First-principles data

We ran r2SCAN meta-GGA on trilithium heptaphosphide (Li3P7) in P212121, #19 and found that its E_hull is 3 meV per atom, its atomisation energy per atom is 3.28 eV/atom and its mass per unit volume is 2.00 g/cm³.